Calculated properties

Within HSE06-D3(BJ)//r²SCAN+rVV10, the reaction O-MoCl4* + MeOH → O-MoCl3(OMe)* + HCl (co-reactant's ligand exchange; following O-H* + MoCl5 → O-MoCl4* + HCl; the grafted Mo is bonded to one O of the surface) on silanol-terminated SiO2(101) in the α-cristobalite structure, αOH = 4.9 OH/nm² (single silanols only) (cell cross-section 1.63 nm² parallel to the surface) (remark: r2SCAN+rVV10 missed its lab check on barriers; the path ends above the lowest product, and the step's own rise may be far lower; the saddle may be that of another motion) is found to have an overall activation energy, largest rise from any state to a later one, with desorption included of 1.25 eV.
Within HSE06 on r²SCAN geometries, an H atom (neighbours In at 1.79 Å (which has 4 O), Zn at 2.12 Å (4 O); nearest O at 2.37 and 2.58 Å) at an O vacancy with one H 2.7 Å away (charge 0; as H on metal; the missing O was bonded to 1 In, 1 Ga and 2 Zn; the metals nearest to the vacant site are Ga at 1.7 Å, In at 2.0 Å, Zn at 2.8 Å, Zn at 3.0 Å and Zn at 3.0 Å) in amorphous InGaZnO_x (In/Ga/Zn molar ratio 3/1/2) (remark: a learned potential made the glass; it may ionize in a larger cell; this form is never the stable one in HSE06) is found to have a s-orbital spin population in the atom's PAW sphere of 0.025 electrons.
SiH3SiHSiH3 adsorbed on Ni-terminated δ-Ni2Si(100) (axes b < a < c) precovered with 5.7 Cl per nm² (1.05 nm² cell) was studied in rev-vdW-DF2 (remark: this method missed its lab check on clean surfaces), where its formation energy relative to SiH4(g) and H2(g) equals -1.55 eV.
The removal of one surface atom as SiF(g) on OH-terminated Si(111) (one OH per top Si) with 0.9 OH per nm² replaced by F (simulation cell with a 1.15 nm² cross-section parallel to the surface) was studied in r²SCAN+rVV10 (remark: not checked against measurements; an upper bound), where its removal energy at the easiest site found, with any ligands taken from the surface equals 6.20 eV.
The vacancy–nitrogen complex (V_Mg–N_O) in periclase (MgO) (charge 0, spin 1/2, about Cs symmetry, nucleus: N with 1 O at 1.42 Å and 3 Mg at 2.10 to 2.21 Å, part of the defect and with the most spin) was studied in DFT-HSE06 (remark: this charge is never the stable one), where its p-orbital spin population in the atom's PAW sphere equals 0.458 electrons.
Within harmonic transition-state theory on rev-vdW-DF2, the reaction Hf(NH2)(Cp)* + H* → Hf(NH2)* + CpH* on Hf/N-terminated HfN(100) (remark: this method missed its lab check on barriers; close to its periodic image, so may depend on the cell's size; only an estimate, as no saddle converged) is found to have a log10(k_rev/s⁻¹) at 300 °C, per site at unit coverages of 11.7.
Within DFT-r2SCAN, Hf migration by the vacancy mechanism in NbC (Fm-3m) (on Nb's site, paired with a vacancy of Nb) is found to have a q_Bader(Hf) at the transition state of 1.99 e, a Hf magnetic moment at the saddle point of 0 μ_B, a saddle-point relaxation volume of 5.6 Å3 and a minimum Hf-C distance at the transition state of 2.01 angstrom.
Within PW6B95-D3(BJ)//ωB97X-D3(BJ), the abstraction reaction Al(C2H5)3 + CF3 → Al(CH3CH)(C2H5)2 + CHF3 in the gas phase is found to have an enthalpy of reaction at 298 K of -54.2 kJ mol⁻¹.
Within r²SCAN-D4//ωB97X-D3(BJ), the reactant complex (RC) for the abstraction Nb(CH3)3Cl2(g) + SiCl3(g) → Nb(CH3)3Cl(g) + SiCl4(g) (doublet state) (remark: not checked against measurements) is found to have a H − H(separated reactants) at 298 K of -11.1 kJ mol⁻¹.
Within DFT-HSE06, Se on P's site next to a vacancy of P in zinc-blende InP (F-43m) (charge +1, spin 1/2, about C1 symmetry, nucleus: In with 4 P at 2.55 to 2.57 Å, 8.4 Å from the atom with the most spin) (remark: this charge is never the stable one) is found to have a Voronoi spin population of the atom of 0.016 electrons, a s-orbital spin population in the atom's PAW sphere of 0.005 electrons, a p-orbital spin population in the atom's PAW sphere of 0.010 electrons and a d-orbital spin population in the atom's PAW sphere of 0.002 electrons.
An In atom (bonded to 5 O; 3.59 Å from the defect) at interstitial H (charge -1; as a hydroxyl; nearest metals Zn at 2.4 Å, In at 2.5 Å, Zn at 2.6 Å, In at 2.8 Å and In at 3.1 Å) in amorphous In-Zn mixed oxide with a molar In-to-Zn ratio of 2:1 was studied in HSE06 on r²SCAN geometries (remark: such values missed their lab check, which had only other elements; a learned potential made the glass; metals trap two of the electrons, and in HSE06 such forms are almost never as stable as charge +1; includes a lasting rearrangement of the glass), where its ¹¹⁵In C_Q equals -93 MHz.
Within DFT-HSE06, Mg on Hf's site next to W on Hf's site in monoclinic HfO2 (P21/c) (in its lowest form at each charge) (remark: not checked against measurements) is found to have a relaxation volume of the defect with charge 0 of -6.0 Å3, a slope of the defect formation energy versus biaxial strain in the (001) plane (tensile positive) for charge state 0 of 111 meV/% and a slope of defect formation energy vs. axial tensile strain, uniaxial stress in the [100] direction, q = 0 of 28 meV/%.
The ligand transfer F* + AlCl3 → Cl* + AlFCl2, which hands Cl to a top Ga atom (originally bonded to 3 F and 2 O) on fluorinated β-Ga2O3(010) with 11.6 F/nm² (simulation cell with a 1.37 nm² cross-section parallel to the surface) was studied in RPBE//r²SCAN+rVV10 (remark: not checked against measurements; the surface is metastable, as it has a lower form), where its lowest bound-state energy found, referenced to the separated reactants equals -1.54 eV and its ΔE (most strongly bound state found → separated products) equals 1.11 eV.
the reaction Ir(MeCp)(cod)* → Ir(cyclo[CCH2CH2CHCHCH2CH2CH])(MeCp)* + H* on Ir(111) precovered with 5.6 CO per nm² (1.61 nm² cell, cod: 1,5-cyclooctadiene) was studied in r²SCAN+rVV10//rev-vdW-DF2 (remark: the same calculation in rev-vdW-DF2 missed its lab check on clean surfaces' barriers), where its activation barrier relative to the adsorbed reactant equals 0.52 eV.
Within harmonic transition-state theory on r²SCAN+rVV10//rev-vdW-DF2, CH2C(O)CHC(CH2)O* → CH2C(O)CHC(CH)O* + H* on Rh(100) (remark: the same calculation in rev-vdW-DF2 missed its lab check on barriers) is found to have a log10 of the rate constant of the forward reaction in s⁻¹ at 200 °C of 6.0, a log10 of the rate constant of the forward reaction in s⁻¹ at 300 °C of 7.2, a log10 of the rate constant of the forward reaction in s⁻¹ at 400 °C of 8.1 and a log10(k_rev/s⁻¹) at 300 °C, per site at unit coverages of 7.7.
Within rev-vdW-DF2, the elementary step SiH4* → SiH3* + H* on CoSi(100) (Co/Si termination, CO precoverage 3.4 nm⁻²) (1.17 nm² of surface per periodic cell) (remark: this method missed its lab check on clean surfaces' barriers; the clean surface's value is doubtful) is found to have a coverage-induced shift of the transition-state energy from its clean-surface value, both relative to the gas phase of -0.04 eV.
the reaction CHC(C)NH* → CHC(C)N* + H* on Co/Si-terminated CoSi2(110) was studied in harmonic transition-state theory on r²SCAN+rVV10//rev-vdW-DF2 (remark: the same calculation in rev-vdW-DF2 missed its lab check on barriers), where its log10 of the rate constant of the forward reaction in s⁻¹ at 200 °C equals 3.9, its log10 of the rate constant of the forward reaction in s⁻¹ at 300 °C equals 5.6, its log10 of the rate constant of the forward reaction in s⁻¹ at 400 °C equals 6.8 and its log10(k_rev/s⁻¹) at 300 °C, per site at unit coverages equals 4.6.
an extra Zn atom in amorphous Zr41Si11N48 (relaxed from the largest voids, mean over sites) was studied in DFT-r2SCAN (remark: this method missed its lab check; a learned potential made the glass; the glass settled further at some sites; single hops understate the barrier to diffusion), where its lowest hopping barrier (single jump) equals 0.95 eV and its solution energy at the easiest hop's saddle against bulk Zn equals 1.55 eV.
Within RPBE on r²SCAN geometries, Fe_i migration in IrSi (Pnma) (short axis b, intermediate axis a, long axis c) (remark: not checked against measurements) is found to have an activation energy for migration in the [010] direction of 1.99 eV, an in-plane migration barrier, (100) plane of 2.08 eV, a 3D migration barrier of 2.13 eV and a dissolution energy of Fe at the rate-limiting saddle point (reference: bulk iron) of 3.14 eV.
Within ωB97X-D3(BJ), the reactant complex of the gas-phase protolysis Al(CH3CH(CH3)O)(CH3)2 + PH3 → Al(CH3)2(PH2) + CH3CH(CH3)OH (singlet spin state) is found to have a molar entropy at 298 K and 1 bar referenced to the isolated reactants of -152.5 J/(mol K) and a total Hirshfeld charge of the reactant 1 fragment of -0.26 e.
A C atom (in C4H12N2Ti; bonded to 3 H and N; C-N 1.46 Å; one of 3 alike) of the adsorbed product of the step Ti(NMe2)3* → Ti(NMe2)2* + NMe2* (earlier: Ti(NMe2)4 dissociates at its bond to NMe2) on clean Mo(110) (areal coverage of 0.89 per square nanometer) was studied in PBEsol ΔSCF on r²SCAN+rVV10 geometries (remark: not checked against measurements; the product may have lower forms), where its core-level C 1s binding-energy shift (relative to C bonded to 3 H and N in gaseous Ti(NMe2)4, a mean over 8 such atoms, after adding the adsorbate-free surface's work function) equals -0.61 eV.
A neutral Ca atom on Ga's site in clean GaN(000-1) with a 2×2 Ga-adatom reconstruction (cell cross-section 1.05 nm² parallel to the surface) was studied in r²SCAN+rVV10 (remark: the polar slab has an unscreened field), where its mean length of the Ca atom's bonds to the host (in an adatom's place) equals 2.31 Å, its ⟨d(Ca–host)⟩ for Ca in atomic layer 2 equals 2.32 angstrom, its average calcium–host bond distance in the fourth atomic layer equals 2.23 angstrom and its mean Ca-host bond distance (Ca in the 6th atomic layer) equals 2.37 angstrom.
Within DFT-r2SCAN, an excess Ru atom in non-crystalline Sc2O3 (net charge 0, mean of the cells) (remark: not checked against measurements; a learned potential made the glass) is found to have a migration energy barrier to a distance of 10 Å, referenced to the lowest site of 2.30 eV.
Within DFT-HSE06, substitutional palladium on the gallium site (Pd_Ga) in zinc blende GaAs (charge -1, spin 1, about C3v symmetry, nucleus: As with 4 Ga at 2.44 to 2.45 Å, 6.25 Å from the atom with the most spin, mean of 3 alike) (remark: the ground state is unsure; sensitive to the k-mesh) is found to have a Voronoi spin population of the atom of 0.013 electrons, a s-orbital spin population in the atom's PAW sphere of 0.001 electrons and a p-orbital spin population in the atom's PAW sphere of 0.007 electrons.
C on N's site next to interstitial H in BN (F-43m) (charge -1, spin 1/2, about Cs symmetry, nucleus: H with 1 N at 1.04 Å and 1 B at 1.39 Å, part of the defect, 1.39 Å from the atom with the most spin) was studied in r²SCAN on HSE06 geometries (remark: this charge is never the stable one), where its ¹H Fermi contact coupling equals 7.00 MHz, its T(¹H) (A∥ = A_iso + 2T) equals 26.0 MHz and its Voronoi spin population of the atom equals 0.071 electrons.
N transport along the coincidence interface of Rh(111) with Ti(0001) (16:13 coincidence cell, rotation angle 13.9°, Ti strained by 1.6% and 1.6%) was studied in RPBE (remark: the same calculation in r2SCAN missed its lab check; an idealized interface; the defect probably lies lower away from the interface; a lower state lies just beyond the searched zone), where its energy of N in the interstitial position above its ground-state configuration there equals 0.00 eV.
Within DFT-r2SCAN, substitutional indium on the niobium site (In_Nb) in NbSi2 (P6_222) (remark: not checked against measurements) is found to have a defect formation energy of dissolved In, chemical potentials fixed by bulk In and bulk Nb of 4.88 eV.
Within rev-vdW-DF2, the reaction SiO* → O* + Si* on Si-terminated Mo3Si(110) precovered with 11.8 O per nm² (1.35 nm² of surface per periodic cell) (remark: the layer has a lower arrangement that the search missed; the barrier may be too high, as the path starts above the reactants' lowest state; the saddle has no imaginary mode on a rigid slab; the surface itself rearranges; the layer rearranges into a higher form than its reference, and a lower one may exist) is found to have an O-Si bond length in the transition state (breaking bond) of 2.41 angstrom, a net Bader charge on the adsorbate in the activated complex of -1.36 e and a ZPE correction to Ea,fwd of -0.03 eV.
The boron interstitial (B_i) in Al2SbAs (P-4m2) (ordered alloy) was studied in DFT-HSE06, where its minimum B–Al interatomic distance in charge state +1 equals 1.99 angstrom, its minimum B–As interatomic distance in charge state 0 equals 1.91 angstrom and its minimum B–As interatomic distance in charge state -1 equals 1.96 angstrom.
Within PBEsol on HSE06 geometries, an O vacancy with added 2 H (charge +4; 1.0 Å into the amorphous InGaZn4O7 from the interface; nearest its centre are In at 2.1 Å, H at 2.1 Å and O at 2.3 Å) in a stack of all-amorphous HfO2-on-InGaZn4O7 stack (remark: atoms' shifts narrowly missed their lab check; one small model of the interface; includes a wider rearrangement of the stack; the passivant doesn't stay bonded at the defect) is found to have an initial-state O 1s binding energy shift due to the defect, for a single atom 3.4 Å from the defect centre of 1.22 eV, an initial-state Zn 2p binding energy shift due to the defect, for a single atom 4.1 Å from the defect centre of 0.93 eV, an initial-state O 1s binding energy shift due to the defect, for a single atom 4.4 Å from the defect centre of 0.52 eV, an initial-state O 1s binding energy shift due to the defect, for a single atom 4.5 Å from the defect centre of 0.58 eV, an initial-state Hf 4f binding energy shift due to the defect, for a single atom 4.6 Å from the defect centre of 0.52 eV and an initial-state In 3d binding energy shift due to the defect, for a single atom 4.7 Å from the defect centre of 0.67 eV.
Within DFT-r2SCAN, a primary knock-on antimony atom in GaSb (F-43m) (144-atom simulation box at 0 K, individual trajectory at recoil energy 13.1 eV, 4 bonded Ga neighbours, impulse along [0.75 0.4 1] at 54° to the direction towards one of them, Sb atom 4.1 Å forward along the recoil axis and 1.4 Å off it) (remark: not checked against measurements) is found to have a stored defect energy after relaxation of 1.40 eV.
Within DD-PBE0 on HSE06 geometries, substitutional tungsten on the aluminum site (W_Al) in wurtzite AlN (P6_3mc) (charge +1, spin 1, about C3v symmetry, nucleus: N with 4 Al at 1.91 to 1.99 Å and 1 W at 2.72 Å, 2.72 Å from the atom with the most spin) is found to have a ¹⁴N isotropic hyperfine coupling constant of -0.43 MHz, an axial part b of the ¹⁴N hyperfine interaction (A∥ = a_iso + 2b) of -0.10 MHz, a quadrupolar coupling constant CQ for nitrogen-14 of 0.99 MHz and a Voronoi spin population of the atom of 0.010 electrons.